{"formula": "BaCuScTeSe2", "sg": "Cmcm", "case": "holes in the valence band", "xc": "HSE06 + spin-orbit coupling", "Seebeck coefficient at 600 K (doping 1e+18 per cm³) [μV/K]": 502, "Seebeck coefficient at 600 K (doping 1e+19 per cm³) [μV/K]": 307, "Seebeck coefficient at 600 K (doping 1e+20 per cm³) [μV/K]": 138, "Seebeck coefficient at 600 K (doping 1e+21 per cm³) [μV/K]": 46}
{"formula": "rubidium hexabromouranate(V)", "sg": "R-3", "xc": "r2SCAN+rVV10", "mean phonon frequency (Rb) [cm-1]": 44, "mean phonon frequency (U) [cm-1]": 118, "mean phonon frequency (Br) [cm-1]": 98}
{"formula": "rhombohedral chromic bromide", "xc": "r2SCAN+U+rVV10", "mean phonon frequency (Cr) [cm-1]": 236, "mean phonon frequency (Br) [cm-1]": 126}
{"formula": "bismuth iron scandium oxide BiFe2ScO6", "sg": "R3", "xc": "r2SCAN+U", "mean on site force constant (Bi) [N/m]": 182, "mean on site force constant (Fe) [N/m]": 234, "mean on site force constant (Sc) [N/m]": 210, "mean on site force constant (O) [N/m]": 164}